Simulation summary

When ordered In2Si0.5Ge1.5O7 (space group #166) is calculated with r2SCAN meta-GGA, the highest zone-center phonon frequency of the computed cell is 852.1 cm⁻¹.
When CoNiCuIn (space group #47) is calculated with PET-OMat-S (machine-learned potential), the highest zone-center phonon frequency of the computed cell is 260.1 cm⁻¹.
When TaPTe (space group #12) is calculated with PET-MAD-S 1.6 (machine-learned potential), the highest zone-center phonon frequency of the computed cell is 344.4 cm⁻¹.
When ZrAuAgZn (space group Imm2) is calculated with PET-OMat-S (machine-learned potential), the highest zone-center phonon frequency of the computed cell is 187.4 cm⁻¹.
When FrRuCl4F2 (space group #2) is calculated with r2SCAN meta-GGA (remark: not the ground state), the highest zone-center phonon frequency of the computed cell is 610.9 cm⁻¹ and the largest single-site spin moment (m_max) is 1.699 Bohr magnetons.
We ran HSE06 hybrid DFT on Ir2PbGe (space group P-6m2) and found that its highest zone-center phonon frequency of the computed cell is 216.4 cm⁻¹ and its formation energy referenced to the P63/mmc phases of IrPb and IrGe is 67.68 meV/atom.
When Gd3GaO6 (space group #8) is calculated with r2SCAN meta-GGA, the highest zone-center phonon frequency of the computed cell is 705.6 cm⁻¹ and the largest single-site spin moment (m_max) is 6.903 Bohr magnetons.
We ran DFT (PBEsol) on AlNbO4 (space group #119) (remark: doubtful: it relaxed to a cell whose proportions differ from the given one's by over 8%) and found that its highest zone-center phonon frequency of the computed cell is 912.6 cm⁻¹.